Calculated properties

Within rev-vdW-DF2, adsorbed MoO(C6H6) on Mo(110) with preadsorbed O at 10.7 atoms/nm² (1.12 nm² cell) (remark: the layer rearranges into a higher form than its reference, and a lower one may exist; the layer has a lower arrangement that the search missed) is found to have a net Bader charge of the adsorbate of -0.30 e, an adsorption-induced work function shift Δφ of -1.22 eV and a harmonic ν_max of the adsorbate of 3132 cm-1.

AsH3 on an a-Si3N4 slab with 4.3 NH2 and 4.3 NH per nm² (coverage 0.86 per nm², intact) was studied in r²SCAN+rVV10 (remark: one small patch, and a learned potential made the glass; the surface is metastable, as it has a lower form), where its net Bader charge of the adsorbate equals -0.01 e and its adsorption-induced vacuum level shift equals 0.14 eV.

Within r²SCAN+rVV10, acetylacetone (enol) adsorbed on Ru(0001), with a full layer of H in fcc hollows (coverage 0.99 per nm², intact) is found to have a net Bader charge of the adsorbate of -0.01 e and a ΔWF on adsorption of -0.42 eV.

adsorbed CF3 on Rh(111) with preadsorbed O at 6.0 atoms/nm² (1.01 nm² cell) was studied in rev-vdW-DF2, where its net Bader charge of the adsorbate equals -0.23 e, its adsorption-induced work function shift Δφ equals 0.30 eV and its harmonic ν_max of the adsorbate equals 1006 cm-1.

OSiO on Si-terminated C54-TiSi2(111) was studied in rev-vdW-DF2, where its net Bader charge of the adsorbate equals -1.76 e, its work function change upon adsorption at one adsorbate per 1.36 nm² equals 0.17 eV and its harmonic ν_max of the adsorbate equals 698 cm-1.

Al(hfac)(CH3) adsorbed on Cu(111) (hfac: hexafluoroacetylacetonate) was studied in rev-vdW-DF2, where its net Bader charge of the adsorbate equals 0.28 e, its work function change upon adsorption at one adsorbate per 1.41 nm² equals -0.10 eV and its harmonic ν_max of the adsorbate equals 3145 cm-1.

Within r²SCAN+rVV10, H2O on F-terminated TiN(111), with a full F layer occupying the next N layer's sites (coverage 1.08 per nm², intact) (remark: an idealized termination) is found to have a net Bader charge of the adsorbate of 0.01 e and a ΔWF on adsorption of 0.04 eV.

OBO adsorbed on the Ir(211) surface was studied in rev-vdW-DF2, where its net Bader charge of the adsorbate equals -0.53 e, its work function change upon adsorption at one adsorbate per 1.09 nm² equals 0.23 eV and its harmonic ν_max of the adsorbate equals 1726 cm-1.

Within rev-vdW-DF2, Al(C2H5)F adsorbed on Al-terminated Al3Ti(110) is found to have a net Bader charge of the adsorbate of -0.55 e, a work function change upon adsorption at one adsorbate per 1.4 nm² of -0.03 eV and a harmonic ν_max of the adsorbate of 2970 cm-1.

SiClCH3 adsorbed on Si-terminated ZrSi2(021) (axes c < a < b) was studied in rev-vdW-DF2, where its net Bader charge of the adsorbate equals -0.07 e, its work function change upon adsorption at one adsorbate per 0.92 nm² equals -0.27 eV and its harmonic ν_max of the adsorbate equals 3034 cm-1.

MeNH2 adsorbed on fluorinated α-Al2O3(0001), with 15.3 bridging F per nm² (coverage 0.73 per nm², intact) was studied in r²SCAN+rVV10, where its net Bader charge of the adsorbate equals 0.04 e and its adsorption-induced vacuum level shift equals -0.47 eV.

H2O adsorbed on the clean m-ZrO2(-111) surface (coverage 0.75 per nm², intact) was studied in r²SCAN+rVV10 (remark: at best metastable, as a reacted form is lower in r2SCAN+rVV10), where its net Bader charge of the adsorbate equals 0.00 e and its adsorption-induced vacuum level shift equals -0.18 eV.

CHF3/Si(100)-(2×1)-Cl (one Cl bonded to each dimer atom) (coverage 0.85 per nm², intact) was studied in r²SCAN+rVV10, where its net Bader charge of the adsorbate equals -0.02 e and its adsorption-induced vacuum level shift equals 0.42 eV.

acetic acid adsorbed on fluorinated rutile TiO2(110), with 5.2 terminal F and 5.2 bridging F per nm² (coverage 0.87 per nm², intact) was studied in r²SCAN+rVV10 (remark: the surface is metastable, as it has a lower form), where its net Bader charge of the adsorbate equals 0.16 e and its adsorption-induced vacuum level shift equals -1.06 eV.

Ru(chd) adsorbed on Al-terminated RuAl(100) (chd: 1,3-cyclohexadiene) was studied in rev-vdW-DF2, where its net Bader charge of the adsorbate equals -1.52 e, its work function change upon adsorption at one adsorbate per 1.07 nm² equals 0.10 eV and its harmonic ν_max of the adsorbate equals 3083 cm-1.

HF on GaAs(100) (2×2) with As dimers each bearing a single H (coverage 0.78 per nm², intact) was studied in r²SCAN+rVV10, where its net Bader charge of the adsorbate equals -0.06 e and its adsorption-induced vacuum level shift equals 0.06 eV.

Within r²SCAN+rVV10, SnCl4 on trimethylsilylated α-cristobalite SiO2(101) (2.4 OSiMe3 and 2.4 OH per nm²) (coverage 0.61 per nm², intact) (remark: distant slab atoms move, so it may depend on the cell's size; one of several forms of this termination) is found to have a net Bader charge of the adsorbate of -0.02 e and an adsorption-induced vacuum level shift of 0.53 eV.

Within rev-vdW-DF2, adsorbed CH3C(CH)NH2 on Si-terminated CoSi2(111) is found to have a net Bader charge of the adsorbate of -0.48 e, a work function change upon adsorption at one adsorbate per 1.12 nm² of -1.09 eV and a harmonic ν_max of the adsorbate of 3513 cm-1.

Within r²SCAN+rVV10, NH3 adsorbed on hydroxylated monoclinic HfO2(-111), with 2.3 terminal OH, 2.3 bridging OH and 2.3 H2O per nm² (coverage 0.76 per nm², intact) is found to have a net Bader charge of the adsorbate of 0.08 e and an adsorption-induced vacuum level shift of -0.46 eV.

cyclo[CH(SiCl2)CHCHCHCH] adsorbate on the Ru/Si-terminated (110) facet of RuSi (CsCl type) was studied in rev-vdW-DF2, where its net Bader charge of the adsorbate equals -0.28 e, its work function change upon adsorption at one adsorbate per 0.97 nm² equals -0.42 eV and its harmonic ν_max of the adsorbate equals 3110 cm-1.

Within r²SCAN+rVV10, H2Se on clean NiSi(010) (Pnma setting, b the shortest axis) (coverage 0.89 per nm², intact) (remark: the thin slab distorts; the surface is metastable, as it has a lower form; at best metastable, as a reacted form is lower in r2SCAN+rVV10) is found to have a net Bader charge of the adsorbate of 0.10 e and a ΔWF on adsorption of -0.45 eV.

Within r²SCAN+rVV10, Al(NMe2)3 adsorbed on bare NiAl(110) (coverage 1.08 per nm², intact) is found to have a net Bader charge of the adsorbate of -0.28 e and a ΔWF on adsorption of -1.08 eV.

CH3C(O)CHC(CH2)O adsorbed on the Co(0001) surface was studied in rev-vdW-DF2, where its net Bader charge of the adsorbate equals -1.30 e, its work function change upon adsorption at one adsorbate per 0.85 nm² equals -0.86 eV and its harmonic ν_max of the adsorbate equals 3045 cm-1.